[PBEsol] tetragonal Cs2SnCl5Br [No. 107]: Hill-averaged shear modulus GH = 6.07 GPa, polycrystalline Young's modulus (Hill) = 15.34 GPa, C11 = 19.74 GPa, C12 = 5.23 GPa, C13 = 7.80 GPa
[HSE06] trigonal GaIn3N3As [No. 156]: Hill-averaged shear modulus GH = 39.01 GPa, polycrystalline Young's modulus (Hill) = 104.8 GPa, C11 = 171.9 GPa, C12 = 72.28 GPa, C13 = 75.68 GPa, C33 = 213.8 GPa
[PET-OMat-S (machine-learned potential)] triclinic Sr4AsP11 [No. 1]: Hill-averaged shear modulus GH = 15.28 GPa, polycrystalline Young's modulus (Hill) = 39.14 GPa, Hill-averaged Poisson ratio = 0.281, longitudinal sound velocity vl (polycrystalline) = 3.914 km s⁻¹, transverse elastic wave velocity in the polycrystal = 2.162 km s⁻¹, elastic Debye temperature θD = 247.5 K
[PET-MAD-S 1.6 (machine-learned potential)] tetragonal Zr4HfRu [No. 123]: Hill-averaged shear modulus GH = 44.71 GPa, polycrystalline Young's modulus (Hill) = 115.1 GPa, C11 = 177.5 GPa, C12 = 55.71 GPa, C13 = 62.84 GPa, C33 = 111.5 GPa